HfTa3Ir4Sn4 (space group P-43m) was studied in DFT (r2SCAN), where its logarithmic average phonon frequency ω<sub>log</sub> in r2SCAN equals 14.8 meV, its clean-limit London penetration depth (r2SCAN) equals 110 nm, its intrinsic coherence length ξ<sub>0</sub> from r²SCAN equals 431 nm and its product λ⟨ω²⟩ of EPC constant and mean square phonon frequency equals 133 meV².
Ir<sub>3</sub>Nb<sub>2</sub>Zr<sub>3</sub> (space group P6<sub>3</sub>/mcm) was studied in DFT (r2SCAN), where its logarithmic average phonon frequency ω<sub>log</sub> in r2SCAN equals 14.9 meV, its clean-limit London penetration depth (r2SCAN) equals 71 nm, its intrinsic coherence length ξ<sub>0</sub> from r²SCAN equals 187 nm, its r2SCAN superconducting gap anisotropy on the Fermi surface equals 50 % and its λ<sub>ep</sub>⟨(ħω)²⟩ with the r²SCAN functional equals 153 meV².
Within DFT (r2SCAN), N<sub>2</sub>ScZr (space group P4/mmm) is found to have a logarithmic average phonon frequency ω<sub>log</sub> in r2SCAN of 34.5 meV, a clean-limit London penetration depth (r2SCAN) of 41 nm, an intrinsic coherence length ξ<sub>0</sub> from r²SCAN of 212 nm, a r2SCAN superconducting gap anisotropy on the Fermi surface of 144 % and a λ<sub>ep</sub>⟨(ħω)²⟩ with the r²SCAN functional of 988 meV².
Within DFT (r2SCAN), Nb<sub>4</sub>PbZr<sub>2</sub> (space group I4/mmm) is found to have a logarithmic average phonon frequency ω<sub>log</sub> in r2SCAN of 13.2 meV, a clean-limit London penetration depth (r2SCAN) of 58 nm, an intrinsic coherence length ξ<sub>0</sub> from r²SCAN of 42 nm, a r2SCAN superconducting gap anisotropy on the Fermi surface of 54 %, a λ<sub>ep</sub>⟨(ħω)²⟩ with the r²SCAN functional of 227 meV² and a pair-breaking current density in the absence of defects of 73 MA/cm².
Within DFT (r2SCAN), Y2PaRu2 (space group Immm) is found to have a logarithmic average phonon frequency ω<sub>log</sub> in r2SCAN of 9.6 meV, a clean-limit London penetration depth (r2SCAN) of 110 nm, a ξ<sub>0</sub> (clean limit) of 25 nm, a r2SCAN superconducting gap anisotropy on the Fermi surface of 45 % and a λ<sub>ep</sub>⟨(ħω)²⟩ with the r²SCAN functional of 128 meV².
Al<sub>4</sub>Ca<sub>3</sub>Si<sub>4</sub>Sr (space group P-6m2) was studied in DFT (r2SCAN), where its logarithmic average phonon frequency ω<sub>log</sub> in r2SCAN equals 10.6 meV, its clean-limit London penetration depth (r2SCAN) equals 71 nm, its intrinsic coherence length ξ<sub>0</sub> from r²SCAN equals 70 nm, its r2SCAN superconducting gap anisotropy on the Fermi surface equals 76 % and its λ<sub>ep</sub>⟨(ħω)²⟩ with the r²SCAN functional equals 231 meV².
Fr2Rb2Se (space group R-3m) was studied in DFT (r2SCAN), where its logarithmic average phonon frequency ω<sub>log</sub> in r2SCAN equals 3.0 meV and its product λ⟨ω²⟩ of EPC constant and mean square phonon frequency equals 5 meV².
titanium nitride was studied in DFT (r2SCAN), where its logarithmic average phonon frequency ω<sub>log</sub> in r2SCAN equals 33.6 meV, its clean-limit London penetration depth (r2SCAN) equals 33 nm, its intrinsic coherence length ξ<sub>0</sub> from r²SCAN equals 49 nm, its r2SCAN superconducting gap anisotropy on the Fermi surface equals 36 % and its λ<sub>ep</sub>⟨(ħω)²⟩ with the r²SCAN functional equals 1271 meV².
NbRuSi (space group P-62m) was studied in DFT (r2SCAN), where its logarithmic average phonon frequency ω<sub>log</sub> in r2SCAN equals 13.1 meV, its clean-limit London penetration depth (r2SCAN) equals 109 nm, its intrinsic coherence length ξ<sub>0</sub> from r²SCAN equals 8 nm, its r2SCAN superconducting gap anisotropy on the Fermi surface equals 20 % and its λ<sub>ep</sub>⟨(ħω)²⟩ with the r²SCAN functional equals 429 meV².
Within DFT (r2SCAN), H<sub>3</sub>SeZr<sub>2</sub> (space group P-3m1) is found to have a logarithmic average phonon frequency ω<sub>log</sub> in r2SCAN of 19.7 meV and a λ<sub>ep</sub>⟨(ħω)²⟩ with the r²SCAN functional of 1154 meV².
In<sub>3</sub>Se<sub>4</sub> (space group R-3m) was studied in DFT (r2SCAN), where its logarithmic average phonon frequency ω<sub>log</sub> in r2SCAN equals 6.6 meV, its clean-limit London penetration depth (r2SCAN) equals 78 nm, its intrinsic coherence length ξ<sub>0</sub> from r²SCAN equals 368 nm, its r2SCAN superconducting gap anisotropy on the Fermi surface equals 58 % and its λ<sub>ep</sub>⟨(ħω)²⟩ with the r²SCAN functional equals 60 meV².
Within DFT (r2SCAN), Be<sub>5</sub>Cu<sub>2</sub>Ni<sub>5</sub>Zn<sub>2</sub> (space group P4/mmm) is found to have a logarithmic average phonon frequency ω<sub>log</sub> in r2SCAN of 25.0 meV and a λ<sub>ep</sub>⟨(ħω)²⟩ with the r²SCAN functional of 201 meV².
AlCu<sub>2</sub>Tb (space group Fm-3m) was studied in DFT (r2SCAN), where its logarithmic average phonon frequency ω<sub>log</sub> in r2SCAN equals 7.5 meV, its clean-limit London penetration depth (r2SCAN) equals 50 nm, its intrinsic coherence length ξ<sub>0</sub> from r²SCAN equals 784 nm and its λ<sub>ep</sub>⟨(ħω)²⟩ with the r²SCAN functional equals 98 meV².
Within DFT (r2SCAN), TiAl3-type Pt<sub>3</sub>Ta is found to have a logarithmic average phonon frequency ω<sub>log</sub> in r2SCAN of 13.7 meV and a product λ⟨ω²⟩ of EPC constant and mean square phonon frequency of 49 meV².
ScW2C3 (space group P-6m2) was studied in DFT (r2SCAN), where its logarithmic average phonon frequency ω<sub>log</sub> in r2SCAN equals 34.2 meV, its clean-limit London penetration depth (r2SCAN) equals 62 nm, its intrinsic coherence length ξ<sub>0</sub> from r²SCAN equals 39 nm, its r2SCAN superconducting gap anisotropy on the Fermi surface equals 21 % and its λ<sub>ep</sub>⟨(ħω)²⟩ with the r²SCAN functional equals 1560 meV².
C<sub>2</sub>Mo<sub>3</sub> (space group C2/m) was studied in DFT (r2SCAN), where its logarithmic average phonon frequency ω<sub>log</sub> in r2SCAN equals 19.1 meV, its clean-limit London penetration depth (r2SCAN) equals 80 nm, its intrinsic coherence length ξ<sub>0</sub> from r²SCAN equals 8 nm, its r2SCAN superconducting gap anisotropy on the Fermi surface equals 30 % and its λ<sub>ep</sub>⟨(ħω)²⟩ with the r²SCAN functional equals 1090 meV².